Simulation summary

According to GLLB-SC, an ultrathin sheet of monoclinic PtSnS<sub>2</sub>Se<sub>2</sub> (P2/m, #10) (2 monolayers) has a calculated direct gap E<sub>g</sub>,dir of 1.658 eV.
According to DFT-PBEsol, nitrogen on the sulfur site in rhombohedral MnS (manganese monosulfide) (R-3m, #166) (1 in every 14 substituted) (remark: doubtful) has a net spin magnetisation per cell of 0.003 μB and a max. atomic spin moment m<sub>s</sub> of 3.929 μB.
At the DFT-PBEsol level, trigonal Fe<sub>8</sub>Zr<sub>2</sub>TaHf (P3m1, #156) shows a mean atomic volume of 13.4 Å³ per atom.
At the DFT (LDA) level, orthorhombic Sb<sub>2</sub>SeSI<sub>2</sub> (Pmc2<sub>1</sub>, #26) (remark: doubtful: it includes the strain energy of another functional's geometry) shows an alloy formation enthalpy from the Pnma parent compounds SbSeI and SbSI of 4.436 meV per atom.
According to DFT-PBEsol, monoclinic ordered In<sub>0.75</sub>Ga<sub>0.25</sub>S (Pm, #6) has a static dielectric constant κ of 17.6.
According to PBEsol0, an ultrathin sheet of W<sub>4</sub>S<sub>3</sub>O<sub>5</sub> has a calculated largest energy gap near the Fermi level of 2.721 eV and a calculated E<sub>gap</sub> (HOMO-LUMO) of 2.721 eV.
At the MACE-MPA-0 (machine-learned potential) level, monoclinic Ni<sub>2</sub>Fe<sub>3</sub> (C2/m, #12) shows a frequency of the lowest Γ-point optical mode (negative values denote imaginary frequencies) of 79.27 cm-1.
At the SCAN level, trigonal ordered Hf<sub>0.25</sub>Zr<sub>0.75</sub>N (P-3m1, #164) shows an electronic DOS in a window of about ±0.4 eV centered on the Fermi energy of 0.248 states/eV per atom.